With PET-OMAD-S (machine-learned potential), we obtain for AgCuBi (I4mm) a shear modulus (Hill average) of 14.96 GPa, a Young's modulus (Hill average) of 42.37 GPa, an elastic constant C11 of 102.6 GPa, an elastic constant C12 of 80.60 GPa, an elastic constant C13 of 77.17 GPa and an elastic constant C33 of 87.20 GPa.